Calculated properties

1. Cu2O(100) with 5.6 bridging OH per nm² (a model of copper's native oxide), carrying the product of O-H* + RuCpEt(CO)2 → O-RuEt(CO)2* + CpH, H2 adsorbed, 1.43 nm² of surface per supercell: r²SCAN+rVV10 (remark: the precursor's own reaction is doubtful) closest approach of the molecule's H to any surface Cu atom 2.94 Å, net charge of the adsorbed molecule by Bader charge analysis -0.01 e
2. bare Ru(0001) surface, reaction [C2H5O]* + Ru(EtCp)(dmpd) → dmpd* + [C2H5O]Ru(EtCp) (Ru(EtCp)(dmpd) = (2,4-dimethylpentadienyl)(ethylcyclopentadienyl)ruthenium) at a full inhibitor layer of ethanol (bound by EtOH → C2H5O* + ½ H2; 5.7 per nm²), 1.57 nm² supercell, gas pressure 10 Pa: transition-state theory on rev-vdW-DF2//r²SCAN+rVV10 (remark: not checked against measurements; a higher saddle may lie on the way; an inhibitor lifts off the surface, over an unknown barrier; from a constrained structure, not a true saddle; with estimated vibrations) decadic logarithm of the rate coefficient in s⁻¹ for reaction out of the adsorbed state at 250 °C -13.1
3. bare W(110), reaction C2H6Si* → CH3* + CH3Si* at a full inhibitor layer of dichlorodimethylsilane (bound by SiMe2Cl2 → SiC2H6* + 2 Cl*; 2.0 per nm²), 1.48 nm² cell: r²SCAN+rVV10 (remark: other bonds change too) Bader charge of the reacting W atom at the transition state 0.26 e, Bader charge of the reacting Si atom at the transition state 0.72 e, Bader charge of the reacting C atom at the transition state -0.46 e
4. amorphous SiO2 with 4.1 OH per nm², reaction [C4H12NSi]* + CoCp(CO)2 → [C4H12NSi]Co(C5H5)(CO)* + CO (CoCp(CO)2 = dicarbonyl(cyclopentadienyl)cobalt) at a full inhibitor layer of bis(dimethylamino)dimethylsilane (bound by SiMe2(NMe2)2 + H* → SiC4H12N* + C2H7N; 2.1 per nm²), less one molecule per cell,, 1.45 nm² cell: r²SCAN+rVV10 (remark: one patch of a glass that a learned potential made; the reference layer relaxed to a lower form; the slab has a lower form) Co–N distance of the forming or breaking bond in the activated complex 2.15 Å, Co–C distance of the forming or breaking bond in the activated complex 2.35 Å
5. non-crystalline HfO2 with 6.7 surface OH groups per square nanometer, reaction [C3H7O]* + Hf(NMe2)4 → NMe2* + [C3H7O]Hf(NMe2)3 (Hf(NMe2)4 = tetrakis(dimethylamido)hafnium) at a full inhibitor layer of isopropanol (bound by iPrOH + OH* → C3H7O* + H2O; 5.0 per nm²), 1.19 nm² of surface per supercell: ωB97M-V//r²SCAN+rVV10 (remark: not checked against measurements; one patch of a glass that a learned potential made) adsorbed-product state energy with respect to the isolated reactants -0.23 eV
6. non-crystalline Al2O3 with 7.2 surface OH groups per square nanometer, MoOF4 adsorbed on a full inhibitor layer of acetylacetone (enol) (bound by Hacac + OH* → C5H7O2* + H2O; 3.6 per nm²), less one molecule per cell,, 1.11 nm² of surface per supercell: transition-state theory on HSE06-D3(BJ)//r²SCAN+rVV10 (remark: not checked against measurements; one patch of a glass that a learned potential made; the slab has a lower form; with estimated vibrations) lg(k_des/s⁻¹), molecular desorption, T = 250 °C 7.1, lg(k_des/s⁻¹), molecular desorption, T = 400 °C 9.5, lg(k_des/s⁻¹), molecular desorption, T = 550 °C 11.0
7. bare Cu(111) surface, reaction Ru(tmm)(CO)3 → Ru(tmm)(CO)2* + CO* (Ru(tmm)(CO)3 = tricarbonyl(trimethylenemethane)ruthenium) at a full inhibitor layer of 1,2,4-triazole (bound by triazole → C2H2N3* + ½ H2; 5.4 per nm²), 1.48 nm² supercell, gas pressure 10 Pa: transition-state theory on optB88-vdW//r²SCAN+rVV10 (remark: not checked against measurements; a spectator ligand has slipped on or left its metal; the inhibitors move aside, over an unknown barrier; with estimated vibrations) decadic logarithm of the rate coefficient in s⁻¹ for reaction out of the adsorbed state at 250 °C -7.5
8. clean (100) surface of TiN, reaction [C4H7O]* + Mo(CO)6 → [C4H7O]Mo(CO)5* + CO at a full inhibitor layer of butanal (bound by butanal → C4H7O* + ½ H2; 5.6 per nm²), 1.78 nm² of surface per supercell: r²SCAN+rVV10 (remark: an unconfirmed saddle) Bader charge of the reacting O atom at the transition state -1.24 e, Bader charge of the reacting Mo atom at the transition state 1.45 e, Bader charge of the reacting C atom at the transition state 1.15 e